Simulation summary

Calculations on the vapor-phase oxidative addition (OA) step RuCl4 + NH3 → RuH(NH2)Cl4 with r2SCAN-D4//ωB97X-D3(BJ) (remark: the same calculation in ωB97M-V missed its lab check on transition metals' reaction enthalpies; a ground state's spin is unsure; spin-contaminated; a species has a lower, rearranged form; a species is a high-lying triplet, not what would really form) yield a ΔH of reaction at 298 K of 93.8 kJ/mol.
With ωB97M-V//ωB97X-D3(BJ), we obtain for the removal of CHF from gaseous CHF2CHF to leave CHF2 (parent molecule: 1,2,2-trifluoroethyl radical) (remark: not checked against measurements) a dissociation energy at 0 K of 3.72 eV.
Calculations on O on N's site in Si2N2O (Cmc21) (in its lowest form at each charge) with hybrid DFT (HSE06) (remark: not checked against measurements) yield a lowest of the three principal elastic dipole components, charge +1, Fermi level pinned to the VBM (positive = lattice dilation) of -6.6 eV, a middle of the three eigenvalues of the elastic dipole P, charge state q = +1, Fermi level pinned at the VBM, P > 0 for expansion of -4.7 eV and a most positive principal value of the elastic dipole tensor for charge state +1, Fermi level pinned at the VBM (positive for an expansive defect) of -1.9 eV.
With RPBE on rescaled rev-vdW-DF2 geometries, we obtain for the P_Al defect in the topmost plane of the Al-terminated (100) surface of NiAl (remark: the same calculation in rev-vdW-DF2 missed its lab check on pure metals; metastable, as the impurity lies lower away from the site; reference state: run without spin, though it may be magnetic) a seg. energy (ref. like site at depth 5.7 Å, negative favors this site) of -1.28 eV.
With rev-vdW-DF2, we obtain for the band of the antisymmetric Mo-Cl stretch of Cl bonded to Mo (the higher in wavenumber of 2 such; one mode per cell) at the reacting site after the step Si-H* + MoCl5 → Si-MoCl4* + HCl on H-passivated Si(100)-2×1 surface made up of H–Si–Si–H dimers (supercell cross-section 1.2 nm²) (remark: not checked against measurements; the product may have lower forms) an infrared intensity per cell for polarization perpendicular to the surface of 7.3 km/mol.
With HSE06 (relaxed in HSE06), we obtain for interstitial O in amorphous In-Ga-Zn oxide (In:Ga:Zn = 1:3:2) (at a site where it rests at charge 0 as a peroxide ion, with O bonded to Zn at 1.98 Å, Zn at 2.07 Å, and O bonded to Ga at 1.85 Å, Ga at 2.13 Å, Fermi level at the conduction band minimum, against ½O2) (remark: a learned potential made the glass; not checked against measurements, and a related check on crystals missed; one site in one model) a ΔEf (charge 0) of 0.98 eV.
With rev-vdW-DF2//r2SCAN+rVV10, we obtain for tricarbonyl(trimethylenemethane)ruthenium adsorbed on a full inhibitor layer of (dimethylamino)dimethyl(octyl)silane (bound by SiMe2(nOct)(NMe2) + H* → SiC10H23* + C2H7N; 0.7 per nm²) on SiOCH model surface of methylated a-SiO2 (2.8 Si-CH3/nm², 1.4 OH/nm²) (simulation cell cross-section 1.45 nm²) (remark: not checked against measurements; one patch of a glass that a learned potential made; the slab may have a lower form) a molecular ΔE_ads (negative for binding) of -0.49 eV.
Calculations on the CH2CH2SH⁺ (isomerized) + SH + 2e⁻ channel in electron-impact ionization of gas-phase HSCH2CH2SH (parent molecule: 1,2-ethanedithiol) with B2GP-PLYP-D3(BJ)//ωB97X-D3(BJ) (remark: not checked against measurements) yield a thermochemical reaction threshold ΔE(0 K) of 9.73 eV.
With harmonic transition-state theory on rev-vdW-DF2, we obtain for the reaction CH3* → CH2* + H* on Si-terminated HfSi(210) (axes b < c < a) (remark: this method missed its lab check on barriers) a log10(k1/s⁻¹), forward step, T = 200 °C of 5.8, a log10(k1/s⁻¹), forward step, T = 300 °C of 7.1, a log10(k1/s⁻¹), forward step, T = 400 °C of 8.0 and a base-10 logarithm of the per-site reverse rate constant in s⁻¹ at 300 °C and unit coverages of 4.5.
Calculations on AlMe2Cl adsorbed on diamond(100)-(2×1), with one H on each dimer atom (coverage 0.99 per nm², intact) with RPA@PBEsol//r2SCAN+rVV10 (remark: not checked against measurements; counts from the monomer, though the vapour can be largely dimers) yield an adsorption energy (negative if bound) of -0.30 eV.
Calculations on a Ga atom (bonded to 5 O; 3.92 Å from the defect) at an O vacancy (charge +2; the missing O was bonded to 3 Ga; nearest metals Ga at 2.1 Å, Ga at 2.4 Å, Ga at 3.0 Å, Ga at 3.2 Å and Ga at 3.5 Å) in amorphous Ga2O3 with DFT (r2SCAN) (remark: such values missed their lab check; a learned potential made the glass; the structure isn't a minimum in HSE06; includes a lasting rearrangement of the glass) yield a C_Q (e²qQ/h) of ⁷¹Ga of 9.9 MHz and an EFG asymmetry parameter η of 0.86.
Calculations on Mo(CO)6 adsorbed on a full inhibitor layer of trimethoxy(propyl)silane (bound by Si(nPr)(OMe)3 → SiC5H13O2* + CH2O* + ½ H2; 2.0 per nm²), less one molecule per cell, on bare tungsten(110) (simulation cell cross-section 1.48 nm²) with optB88-vdW//r2SCAN+rVV10 (remark: not checked against measurements; the reference layer relaxed to a lower form) yield a molecular ΔE_ads (negative for binding) of -0.90 eV.
Calculations on Ag-doped Ru(10-10) (one substitutional Ag in the topmost layer) with BEEF-vdW on rescaled rev-vdW-DF2 geometries (remark: the same calculation in rev-vdW-DF2 missed its lab check on pure metals) yield an Ag_Ru defect formation energy with chemical potentials from solid Ag and solid Ru of 0.06 eV and a seg. energy (ref. like site at depth 4.6 Å, negative favors this site) of -1.76 eV.
With HSE06 on r2SCAN geometries, we obtain for an O atom (bonded to 4 In at 2.14 to 2.42 Å) in amorphous InGaZnO_x (In/Ga/Zn molar ratio 2/1/1) (quenched structure 6, no defects) (remark: such values missed their lab check; a learned potential made the glass) a NQCC C_Q for ¹⁷O of -3.31 MHz.
Calculations on a near-interfacial V_Si center in a SiO2-on-Si(110) stack (depth 6.7 Å in Si (interface 1), site coordinated by 4 Si) with HISS (remark: one site in one model; a nearby site is lower; a lower state of another sort isn't counted; the same calculation in HSE06 missed its lab check) yield an effective correlation energy U_eff at charge state +1 of 0.66 eV and an effective correlation energy U_eff at charge state -1 of 0.52 eV.
Calculations on the reaction Rh(acac)3* → Rh(CH3C(O)CHC(CH2)O)(acac)2* + H* on Rh(111) precovered with 5.7 CO per nm² (1.57 nm² cell, acac: acetylacetonate) with optB88-vdW//rev-vdW-DF2 (remark: the same calculation in rev-vdW-DF2 missed its lab check on clean surfaces' barriers; any barrier to entering the layer is left out) yield an Ea,app (from the gas-phase reactant) of -2.24 eV.